Compound & Symmetry & Functional & Remark & ΔH_f [eV/atom] \\
\hline
Cd5BeS3Se3 & P3m1 & PBEsol+D3(BJ) & doubtful: it includes the strain energy of another functional's geometry & -0.53 \\
InHBrI & P3m1 & r²SCAN+D3(BJ) & - & -0.30 \\
ZnSbAs & P3m1 & RPA@r²SCAN & doubtful: it includes the strain energy of another functional's geometry & 0.09 \\
In2Al2AsSb3 & Fmm2 & PET-OMat-S (machine-learned potential) & - & -0.16 \\
Cd4HgO5 & I4/m & MS-PBEl & doubtful: it includes the strain energy of another functional's geometry & -0.73 \\
MgHg4Zn2S7 & Imm2 & SG4 & - & -0.46 \\
Ru7GeSi6 & P4/mmm & vdW-DF2 & doubtful: it includes the strain energy of another functional's geometry & -0.10 \\
CoRuAgCu & Pmm2 & GGA-PBEsol & - & 0.44 \\
In2O2Te & I4/mmm & SevenNet-0 (machine-learned potential) & - & -1.04 \\
Ga3As2Sb & Immm & r²SCAN & - & 0.00 \\
SrCaAu2In2 & P-3m1 & PET-OMat-S (machine-learned potential) & - & -0.66 \\
Pt2Ni2AgRu3 & I4mm & LDA & doubtful: it includes the strain energy of another functional's geometry & 0.23 \\